First-principles data

Task: estimate the HSE06 result for the (101) surface of Sc3CuAl2 (P4/mmm) (15.3 Å film).
Answer: calculated band gap 0.0 eV

Task: estimate the PBEsol result for the (10-10) facet of La3As2S (P-3m1) (11.1 Å slab).
Answer: calculated band gap 0.0 eV

Task: estimate the HSE06 result for Sr2CuSi2O7 (P-42_1m).
Answer: C44 33.95 GPa, largest local spin magnetic moment μ_spin 0.789 μ_B, VRH Poisson's ratio 0.297, polycrystalline longitudinal elastic wave velocity vl 6.169 km s⁻¹, transverse sound velocity vt of the polycrystalline aggregate 3.314 km s⁻¹ and elastic-constant Debye temperature TD 457.5 K

Q: What does rVV10 give for ThOI2 (R3m)?
A: The calculated smallest direct gap is 1.440 eV.

Task: estimate the PBEsol result for substitutional Zr on the Sn site in CZTSe (I-42m) (1 of 5 replaced).
Answer: substitution energy E_sub -1.8 eV

Q: What does HSE06 give for Ba3SiO5 (I4/mcm)?
A: The calculated maximum bandgap in the neighbourhood of the Fermi energy is 5.018 eV and the calculated gap between the highest occupied and lowest unoccupied levels is 5.018 eV.

Task: estimate the HSE06 result for the (100) facet of strontium scandium bismuth sulfide (Sr2Sc2Bi2S) (I4/mmm) (12.2 Å slab).
Answer: calculated band gap 0.0 eV

Q: What does HSE06 give for ordered Na0.5Li0.5CaInF6 (P3)?
A: The mixing enthalpy with respect to P3 NaCaInF6 and P3 LiCaInF6 is 2.697 meV/atom.

Task: estimate the PBEsol result for intermetallic AgCu5 (Cmmm).
Answer: electronic density of states near the Fermi level (within about 0.2 eV) 0.295 states/eV per atom

Task: estimate the BEEF-vdW result for substitutional Zn on the Pt site (next to 4 Ag and 8 Pt) in intermetallic ZrPt6Ag (P4/mmm) (Zn doping level: 4.17%).
Answer: electronic density of states near the Fermi level (within about 0.4 eV) 0.745 states/eV per atom

Q: What does LDA give for NbSnS2Se2 (P-3m1)?
A: The electronic density of states near the Fermi level (within about 0.4 eV) is 0.329 states/eV per atom.

Task: estimate the r2SCAN result for ordered Ba0.0625Sr0.9375 (P4/mmm).
Answer: length of lattice vector a 6.157 Å and lattice parameter c 24.21 Å